DFT results

| Formula | Space group | System | Method | γ$_{surf}$ [J m-2] |
|---|---|---|---|---|
| orthorhombic Cu$_{2}$GeSeS$_{2}$ | Imm2, no. 44 | (101)-oriented surface | r²SCAN | 0.40 |
| trigonal Zr$_{8}$N$_{9}$ | P$\bar{3}$m1, no. 164 | (0001)-oriented surface | r²SCAN | 0.40 |